First-principles data

With r2SCAN on HSE06 geometries, we obtain for a substitutional iron impurity at the silicon site in 3C-SiC (3C polytype, charge 0, spin 2, about C3v symmetry, nucleus: Fe with 4 C at 1.97 to 1.99 Å, part of the defect and with the most spin) (remark: transition-metal guests' couplings missed their lab check; may be spin-contaminated; the orbital term is left out, and may be large) an isotropic hyperfine constant a of iron-57 of -5.22 MHz and an axial component T of the ⁵⁷Fe hyperfine tensor (A∥ = a_iso + 2T) of -2.47 MHz.
With rev-vdW-DF2, we obtain for MoO(OH)I₂(a) → MoOI₂(a) + OH(a) on the molybdenum (111) surface a Mo-O bond length in the transition state (breaking bond) of 3.04 Å, a rigid-slab imaginary frequency at the first-order saddle point, given as a positive number of 95 cm⁻¹, a transition-state net Bader charge of the adsorbate of -1.92 e and an E_ZPE(TS) − E_ZPE(IS) of -0.06 eV.